ordered K0.5Na0.5Ta0.5Nb0.5O3 in R3m, No. 160
functional: MACE-MPA-0+D3(BJ) (machine-learned potential)
remark: doubtful: the cell and its end members may not have kept one structure
energy of mixing from K2TaNbO6 and Na2TaNbO6 in the R3m structure: 3.708 meV/atom